Computed values

Rb6GaP2 (#72), wavelength: 555, thickness: 200 / r2SCAN, for the best-conducting or the mean polarisation / energy of the lowest plasmon for the best-conducting or the mean polarisation 1.29 eV